Calculated properties

| Crystal | System | Theory | Remark | Result |
|---|---|---|---|---|
| the gas-phase reaction Ba(OMe)2 → BaH(OMe) + HCHO | - | CCSD(T)//PBE0-D3(BJ) | not checked against measurements | reaction enthalpy at 298 K 248.3 kJ/mol |
| the gas-phase abstraction SiHF3 + H → SiF3 + H2 | - | PW6B95-D3(BJ)//ωB97X-D3(BJ) | - | reaction enthalpy at 298 K -18.7 kJ/mol |
| the gas-phase oxygen transfer Ir(EtCp) + N2O → IrO(EtCp) + N2 | - | PW6B95-D3(BJ)//ωB97X-D3(BJ) | the same calculation in ωB97M-V missed its lab check on transition metals' reaction enthalpies; strong spin-orbit coupling is left out | reaction enthalpy at 298 K -469.6 kJ/mol |
| gas-phase reaction As(OMe)3 + NH3 → As(NH2)(OMe)2 + MeOH | - | ωB97M-V//PBE0-D3(BJ) | not checked against measurements | reaction enthalpy at 298 K 25.3 kJ/mol; Gibbs energy of reaction at 298 K and 1 bar 21 kJ/mol; Gibbs energy of reaction at 500 K and 1 bar 17 kJ/mol; Gibbs energy of reaction at 700 K and 1 bar 12 kJ/mol |
| the gas-phase reaction TeH(OtBu) → Te + tBuOH | - | ωB97M-V//PBE0-D3(BJ) | not checked against measurements; spin-orbit coupling is treated only roughly | reaction enthalpy at 298 K 36.3 kJ/mol; Gibbs energy of reaction at 298 K and 1 bar 0.0 kJ/mol; Gibbs energy of reaction at 500 K and 1 bar -25 kJ/mol; Gibbs energy of reaction at 700 K and 1 bar -49 kJ/mol |
| gas-phase reaction Mg(thd)2 + HF → MgF(thd) + Hthd | thd: 2,2,6,6-tetramethyl-3,5-heptanedionato | r2SCAN-D4//PBE0-D3(BJ) | not checked against measurements | reaction enthalpy at 298 K 70.5 kJ/mol |
| gas-phase reaction Rh(CH2CHCH2)(CO)2 → Rh(CH2CHCH2)(CO) + CO | - | optB88-vdW//PBE0-D3(BJ) | not checked against measurements | reaction enthalpy at 298 K 198.2 kJ/mol |
| gas-phase abstraction Ru(PhEt)(chd) + OH → Ru(cyclo[C(CH2CH2)CHCHCHCHCH])(chd) + H2O | PhEt: ethylbenzene, chd: 1,3-cyclohexadiene | ωB97M-V//ωB97X-D3(BJ) | this method missed its lab check on transition metals' reaction enthalpies | reaction enthalpy at 298 K -67.4 kJ/mol; Gibbs energy of reaction at 100 °C and 1 bar -71.4 kJ/mol; Gibbs energy of reaction at 200 °C and 1 bar -73.0 kJ/mol; Gibbs energy of reaction at 300 °C and 1 bar -74.7 kJ/mol; Gibbs energy of reaction at 400 °C and 1 bar -76.5 kJ/mol |
| gas-phase reaction BF3 → BF2 + F | - | CCSD(T)//PBE0-D3(BJ) | not checked against measurements | reaction enthalpy at 298 K 710.5 kJ/mol |
| gas-phase reaction Rh(MeCp)(chd) → Rh(cyclo[CH2CHCHCHCHCH]) + cyclo[C(CH3)CHCH2CHCH] | chd: 1,3-cyclohexadiene | PBE0-D3(BJ) | not checked against measurements; a ground state's spin is unsure | reaction enthalpy at 298 K 349.8 kJ/mol; reaction entropy at 298 K and 1 bar 202 J/(mol K) |
| the gas-phase reaction cyclo[CH(CH2CH3)CH2CH2CH2CH2CH2] → cyclo[C(CH2CH3)CH2CH2CH2CH2CH] + H2 | - | RPBE//PBE0-D3(BJ) | not checked against measurements | reaction enthalpy at 298 K 87.6 kJ/mol |
| gas-phase reaction InMe2(OiPr) + HF → InMeF(OiPr) + CH4 | - | ωB97M-V//PBE0-D3(BJ) | not checked against measurements | reaction enthalpy at 298 K -95.2 kJ/mol; Gibbs energy of reaction at 298 K and 1 bar -90 kJ/mol; Gibbs energy of reaction at 500 K and 1 bar -86 kJ/mol; Gibbs energy of reaction at 700 K and 1 bar -82 kJ/mol |
| gas-phase reaction SiBr3CH3 → SiBr3 + CH3 | - | RPBE//PBE0-D3(BJ) | not checked against measurements | reaction enthalpy at 298 K 319.8 kJ/mol |
| gas-phase reaction ZrBr3 → ZrBr2 + Br | - | RPBE//PBE0-D3(BJ) | not checked against measurements; a ground state's spin is unsure | reaction enthalpy at 298 K 420.7 kJ/mol |
| gas-phase protolysis Rh(CH2CHCHCH2)Cp + HCOOH → Rh(CH2CHCHCH2)(HCOO) + CpH | - | PBE0-D3(BJ)//ωB97X-D3(BJ) | the same calculation in ωB97M-V missed its lab check on transition metals' reaction enthalpies | reaction enthalpy at 298 K 105.0 kJ/mol |
| gas-phase reaction Zn(OEt)2 + NH3 → Zn(NH2)(OEt) + EtOH | - | r2SCAN-D4//PBE0-D3(BJ) | not checked against measurements | reaction enthalpy at 298 K 19.0 kJ/mol |
| ligand-exchange pathway from SiCl$_{4}$ + Si$_{2}$H$_{6}$ to SiHCl$_{3}$ + SiH$_{3}$SiH$_{2}$Cl in the gas phase | - | CCSD(T)//ωB97X-D3(BJ) | not checked against measurements | reaction enthalpy at 298 K 1.4 kJ/mol |
| gas-phase reaction Ir(CH2CHCH2)(CO)3 → Ir(CO)3 + CH2CHCH2 | - | ωB97M(2)//PBE0-D3(BJ) | not checked against measurements | reaction enthalpy at 298 K 298.0 kJ/mol |
| gas-phase reaction HF + SiH3OSiOSiH3 → SiHF(OSiH3)2 | second reactant: a molecular model of a twofold Si, which is a silylene; surface modeled: silica | PW6B95-D3(BJ)//ωB97X-D3(BJ) | not checked against measurements | reaction enthalpy at 298 K -295.4 kJ/mol |
| reaction Si(OCH$_{3}$)$_{4}$(g) + SiH$_{4}$(g) → CH$_{3}$OSi(OCH$_{3}$)(SiH$_{3}$)OCH$_{3}$(g) + CH$_{3}$OH(g) | - | PBE0-D3(BJ)//ωB97X-D3(BJ) | not checked against measurements | reaction enthalpy at 298 K 119.4 kJ/mol |
| gas-phase reaction AlBr3 + NH3 → AlBr2(NH2) + HBr | - | CCSD(T)//PBE0-D3(BJ) | not checked against measurements | reaction enthalpy at 298 K 50.0 kJ/mol |
| gas-phase reaction AlH2(NCO) → AlH + HNCO | - | r2SCAN-D4//PBE0-D3(BJ) | not checked against measurements | reaction enthalpy at 298 K 279.4 kJ/mol |
| gas-phase reaction Ni(acac)2 → Ni(CH3C(O)CHCO)(acac) + CH3 | acac: acetylacetonate | optB88-vdW//PBE0-D3(BJ) | not checked against measurements; a ground state's spin is unsure | reaction enthalpy at 298 K 294.4 kJ/mol |
| gas-phase reaction CH4 → CH3 + H | - | CCSD(T)//PBE0-D3(BJ) | - | reaction enthalpy at 298 K 436.2 kJ/mol |